Calculated properties

gas-phase ligand exchange Rh(hfac)(CO)2 + SiH3N(CH3)2 → Rh(N(CH3)2)(CO)2 + SiH3OC(CF3)(CHC(CF3)(O)), hfac: hexafluoroacetylacetonate by collision-limit rate theory on r2SCAN-D4//ωB97X-D3(BJ) (remark: not checked against measurements; no saddle was found, and the real rate may be far lower) → log10 of an upper bound on the rate constant in cm³ molecule⁻¹ s⁻¹ (100 °C, high-pressure limit) -27.5, log10 of an upper bound on the rate constant in cm³ molecule⁻¹ s⁻¹ (200 °C, high-pressure limit) -23.4, log10 of an upper bound on the rate constant in cm³ molecule⁻¹ s⁻¹ (300 °C, high-pressure limit) -20.8, log10 of an upper bound on the rate constant in cm³ molecule⁻¹ s⁻¹ (400 °C, high-pressure limit) -18.9
CdI2-type HfS<sub>2</sub>, substitutional cadmium impurity at the hafnium site (CdHf) by HSE → distance from the Cd atom to its nearest neighbour, S (charge 0) 2.47 Å, displacement of the Cd atom from the lattice site (charge 0) 0.57 Å, distance from the Cd atom to its nearest neighbour, S (charge -1) 2.61 Å, displacement of the Cd atom from the lattice site (charge -1) 0.00 Å, distance from the Cd atom to its nearest neighbour, S (charge -2) 2.67 Å, displacement of the Cd atom from the lattice site (charge -2) 0.01 Å
HfSiO4 [I41/amd], Ti on Hf's site next to a vacancy of Hf, charge -1, spin 1/2, about C1 symmetry, nucleus: Si with 4 O at 1.61 to 1.69 Å, 1.69 Å from the atom with the most spin by HSE (remark: this charge is never the stable one) → net spin on the atom (in its Voronoi cell) -0.004 electrons, net s spin on the atom (in its PAW sphere) -0.004 electrons, net p spin on the atom (in its PAW sphere) -0.009 electrons, net d spin on the atom (in its PAW sphere) 0.003 electrons
interstitial O in amorphous In-Ga-Zn oxide (In:Ga:Zn = 3:2:1), at a site where it rests at charge 0 as a peroxide ion, with O bonded to In at 2.28 Å, In at 2.43 Å, In at 2.49 Å, and O bonded to In at 2.14 Å, In at 2.20 Å, In at 2.43 Å by HSE (remark: a learned potential made the glass; not checked against measurements, and a related check on crystals missed; one site in one model) → transition level above valence band (0/-2) 1.04 eV
non-crystalline In-Zn oxide of metal composition In:Zn = 1:3, O atom (bonded to 1 In and 3 Zn; 2.51 Å from the defect) at an O vacancy with one H 4.1 Å away (charge -1; as H on metal; the missing O was bonded to 1 In and 3 Zn; the metals nearest to the vacant site are In at 1.4 Å, Zn at 1.8 Å, Zn at 2.1 Å, Zn at 2.7 Å and Zn at 3.3 Å) by LAK on r2SCAN geometries (remark: such values missed their lab check; a learned potential made the glass; it may ionize in a larger cell; metals trap two of the electrons, and in HSE06 such forms are almost never as stable as charge +1) → quadrupole coupling C_Q of ¹⁷O -1.21 MHz
doubly H-occupied O vacancy in a-InGaZnO<sub>4</sub> (quench rate 3×10¹² K/s), site average by DD-PBE0 + transition-state theory with r2SCAN prefactors (remark: a learned potential made the glass; not checked against measurements; only 4 of 8 sites gave a value; in r2SCAN it would probably ionise first at some sites) → log10 of the lowest-barrier hop's rate per second (charge 0, from two H on metals to one H on metal and a hydroxyl, at 100 °C) -3.7, log10 of the lowest-barrier hop's rate per second (charge 0, from two H on metals to one H on metal and a hydroxyl, at 250 °C) 1.0, log10 of the lowest-barrier hop's rate per second (charge 0, from two H on metals to one H on metal and a hydroxyl, at 400 °C) 3.8
Pca2_1 ZrO<sub>2</sub> (101) slab in vacuum (8 cation layers), c as the polar axis, 1 surface oxygen exchanged one-for-one for NH on each side per 37 Å² cell by r2SCAN+rVV10 (remark: not checked against measurements; it may have no barrier to the lower form; only metastable) → change from the bulk in the spacing between cation layers 7 and 8 (counted from the polarization's positive face) -13.4 %
cubic AlNi<sub>3</sub> [Pm-3m], L12, (111)[11-2] shear, remaining stress components relaxed to zero by GGA-PBEsol (remark: past the first instability in PBEsol) → magnetic moment (per 4-atom cell, at 14% shear strain) 0.00 μB, magnetic moment (per 4-atom cell, at 17.5% shear strain) 0.00 μB, magnetic moment (per 4-atom cell, at 21% shear strain) 0.00 μB, magnetic moment (per 4-atom cell, at 24.5% shear strain) 0.00 μB